Simulation summary

Within r2SCAN-L, W2ReS5Te (Cm) (remark: doubtful: it includes the strain energy of another functional's geometry) is found to have an enthalpy of formation of -0.60 eV per atom.

AlGa3Sb3As (Pm, monoclinic) was studied in r2SCAN+SOC, where its enthalpy of formation equals -0.27 eV per atom.

Within HSE06, IrRh5Ni3 (P31m, trigonal) is found to have an enthalpy of formation of -0.11 eV per atom.

BaSc2Zn2 (Cmmm, orthorhombic) was studied in r2SCAN+SOC, where its enthalpy of formation equals -0.12 eV per atom.